Simulation summary

With PBEsol, we obtain for neutral interstitial H in nordenskiöldine (CaB₂SnO₆) (supercell size: 40 atoms) a total magnetization of the cell of 1 Bohr magnetons.

With r2SCAN, we obtain for PtPdNi₆ (Pmm2, orthorhombic) a density of electronic states g(E) within roughly 0.4 eV on either side of the Fermi level of 1.279 states/eV per atom, a spin polarisation in the vicinity of the Fermi level of -76.71 % and a largest atomic spin magnetic moment of 0.856 Bohr magnetons.